V3Ir (Fm-3m), (110) surface, 4.2 Å film by HSE (remark: doubtful: it includes the strain energy of another functional's geometry) -> surface energy per unit area 2.94 J/m2
HgZn2CdS4 (mercury zinc cadmium sulfide) (Pm, No. 6) by PET-MAD-S 1.6+D3(BJ) (machine-learned potential) -> bulk elastic modulus 66 GPa
Cr-Ir compound CrIr5 (P-62m, No. 189), (10-10) surface plane, thickness t = 8.1 Å by GGA-PBEsol -> work function 5.16 eV
A15 Ti3Au, substitutional Ta on the Au site (TaAu), 1 in every 8 substituted by r2SCAN+SOC -> near-Fermi-level density of states (DOS, window half-width ≈ 0.4 eV) 1.150 states/eV per atom